compound & system & method & quadrupole coupling eQVzz/h of ⁶⁹Ga [MHz] & net spin on the atom (in its Voronoi cell) [electrons] \\
\hline
hexagonal GaN & Mn–vacancy complex (Mn_Ga–V_N), charge +1, spin 2, about Cs symmetry, nucleus: Ga with 4 N at 1.94 to 1.96 Å, 3.13 Å from the atom with the most spin, mean of 2 alike & DD-PBE0 on HSE06 geometries & 6.96 & 0.010 \\